Simulation summary

A Ni interstitial defect in α-Al2O3 (space group R-3c) (charge +1, spin 1/2, about Ci symmetry, nucleus: O with 4 Al at 1.87 to 2.04 Å and 1 Ni at 2.13 Å, 2.13 Å from the atom with the most spin, mean of 2 alike) was studied in HSE06, where its local p-channel spin population (PAW-sphere projection) equals -0.003 electrons.
Within HSE06, Mn on Ga's site next to a vacancy of N in wurtzite GaN (space group P63mc) (charge -1, spin 2, about C1 symmetry, nucleus: N with 4 Ga at 1.94 to 1.95 Å, 4.31 Å from the atom with the most spin) (remark: may be spin-contaminated) is found to have a local p-channel spin population (PAW-sphere projection) of -0.018 electrons.
Mn substituting for Zr in baddeleyite (ZrO2) (charge 0, spin 3/2, about C1 symmetry, nucleus: O with 1 Mn at 2.03 Å and 3 Zr at 2.18 to 2.29 Å, 2.03 Å from the atom with the most spin) was studied in HSE06, where its local p-channel spin population (PAW-sphere projection) equals -0.027 electrons.
Within HSE06, Mg substituting for Hf complexed with W substituting for Hf in HfZrO4 (hafnium zirconium oxide) (space group Pc) (polar orthorhombic phase, Hf and Zr in alternate (001) planes, charge -2, spin 1, about C1 symmetry, nucleus: O with 1 W at 2.06 Å, 1 Hf at 2.13 Å and 1 Zr at 2.14 Å, 2.06 Å from the atom with the most spin) is found to have a local p-channel spin population (PAW-sphere projection) of 0.017 electrons.
Within HSE06, C on B's site next to N on B's site in h-BN (space group P63/mmc) (at the measured lattice, charge 0, spin 1/2, about C1 symmetry, nucleus: N with 1 N at 1.40 Å and 2 B at 1.43 to 1.47 Å, 1.4 Å from the atom with the most spin) is found to have a local p-channel spin population (PAW-sphere projection) of 0.015 electrons.
Within HSE06, Re substituting for Zn in ZnO (zinc oxide) (charge +2, spin 3/2, about Cs symmetry, nucleus: O with 1 Re at 1.92 Å and 3 Zn at 2.03 to 2.15 Å, 1.92 Å from the atom with the most spin) is found to have a local p-channel spin population (PAW-sphere projection) of 0.047 electrons.
Mg on In's site next to Si on In's site in bixbyite In2O3 (space group Ia-3) (charge +1, spin 1/2, on the In site with 6 O at a mean 2.18 Å and the In site with 6 O at a mean 2.19 Å, about C1 symmetry, nucleus: O with 1 Si at 1.68 Å and 1 In at 2.34 Å, 2.62 Å from the atom with the most spin) was studied in HSE06 (remark: a lower, rearranged state exists), where its local p-channel spin population (PAW-sphere projection) equals 0.056 electrons.
Hf substituting for Si complexed with an O interstitial defect in beta-Si3N4 (charge -1, spin 1/2, about C1 symmetry, nucleus: N with 3 Si at 1.73 to 1.75 Å, 4.84 Å from the atom with the most spin) was studied in HSE06 (remark: this charge is never the stable one), where its local p-channel spin population (PAW-sphere projection) equals 0.014 electrons.
Within HSE06, Be substituting for Si in 4H-SiC (space group P6_3mc) (4H polytype, charge 0, spin 1, on the hexagonal site of Si, about Cs symmetry, nucleus: Be with 3 C at 1.77 to 2.06 Å, part of the defect, 2.06 Å from the atom with the most spin) is found to have a local p-channel spin population (PAW-sphere projection) of 0.069 electrons.
Y substituting for La complexed with a native O interstitial in hexagonal La2O3 (charge -1, spin 1/2, about Cs symmetry, nucleus: O with 4 La at 2.28 to 2.44 Å and 1 O at 2.51 Å, 2.51 Å from the atom with the most spin) was studied in HSE06 (remark: this charge is never the stable one), where its local p-channel spin population (PAW-sphere projection) equals 0.021 electrons.
F substituting for O complexed with an O vacancy in zircon (ZrSiO4) (charge 0, spin 1/2, about Cs symmetry, nucleus: O with 1 Si at 1.63 Å and 2 Zr at 2.14 to 2.29 Å, 5.11 Å from the atom with the most spin) was studied in HSE06 (remark: this charge is never the stable one), where its local p-channel spin population (PAW-sphere projection) equals 0.004 electrons.
F substituting for O complexed with Y substituting for Ge in alpha-quartz GeO2 (charge -1, spin 1/2, about C1 symmetry, nucleus: O with 2 Ge at 1.74 to 1.79 Å, 1.79 Å from the atom with the most spin) was studied in HSE06 (remark: this charge is never the stable one), where its local p-channel spin population (PAW-sphere projection) equals 0.118 electrons.
Within HSE06, S substituting for N complexed with Zn substituting for Al in AlN (aluminum nitride) (charge +1, spin 1/2, about Cs symmetry, nucleus: N with 4 Al at 1.89 to 1.90 Å, 2.91 Å from the atom with the most spin, mean of 2 alike) is found to have a local p-channel spin population (PAW-sphere projection) of 0.039 electrons.
Within HSE06, Fe substituting for Ga complexed with S substituting for O in monoclinic Ga2O3 (charge 0, spin 5/2, on the O site with 3 Ga at a mean 1.91 Å and the Ga site with 6 O at a mean 2.00 Å, about C1 symmetry, nucleus: O with 2 Ga at 1.83 to 1.93 Å and 1 Fe at 1.97 Å, 1.97 Å from the atom with the most spin) is found to have a local p-channel spin population (PAW-sphere projection) of 0.107 electrons.
Within HSE06, Ti on Hf's site in HfSiO4 (space group I41/amd) (charge -2, spin 1, about Cs symmetry, nucleus: O with 1 Si at 1.60 Å, 1 Hf at 2.15 Å and 1 Ti at 2.19 Å, 2.19 Å from the atom with the most spin, mean of 2 alike) is found to have a local p-channel spin population (PAW-sphere projection) of -0.001 electrons.
Within HSE06, N substituting for O complexed with Ti substituting for Hf in baddeleyite-type HfO2 (charge 0, spin 1/2, on the O site with 3 Hf at a mean 2.08 Å, about C1 symmetry, nucleus: N with 1 Ti at 1.95 Å and 2 Hf at 2.16 to 2.22 Å, part of the defect and with the most spin) (remark: this charge is never the stable one) is found to have a local p-channel spin population (PAW-sphere projection) of 0.524 electrons.
Within HSE06, Ca on Y's site next to Zr on Y's site in cubic Y2O3 (space group Ia-3) (charge +1, spin 1/2, on the Y site with 6 O at a mean 2.28 Å and the Y site with 6 O at a mean 2.28 Å, about C1 symmetry, nucleus: O with 4 Y at 2.25 to 2.34 Å, 2.85 Å from the atom with the most spin) is found to have a local p-channel spin population (PAW-sphere projection) of 0.053 electrons.
B substituting for Mg complexed with a H interstitial defect in MgO (magnesium oxide) (charge +1, spin 1/2, about Cs symmetry, nucleus: O with 1 B at 1.47 Å and 4 Mg at 2.12 to 2.24 Å, 1.47 Å from the atom with the most spin) was studied in HSE06 (remark: this charge is never the stable one), where its local p-channel spin population (PAW-sphere projection) equals 0.019 electrons.
Within HSE06, a N antisite on the O site complexed with an O antisite on the N site in sinoite (Si2N2O) (charge +1, spin 1/2, about C1 symmetry, nucleus: N with 3 Si at 1.70 to 1.74 Å, 2.68 Å from the atom with the most spin) is found to have a local p-channel spin population (PAW-sphere projection) of 0.039 electrons.
Within HSE06, Ag substituting for Ti in tetragonal SrTiO3 (charge -1, spin 1, about C1 symmetry, nucleus: O with 1 Ti at 1.88 Å, 1 Ag at 2.08 Å and 4 Sr at 2.59 to 2.92 Å, 2.08 Å from the atom with the most spin, mean of 3 alike) (remark: some of the distortion may be the host's own) is found to have a local p-channel spin population (PAW-sphere projection) of 0.153 electrons.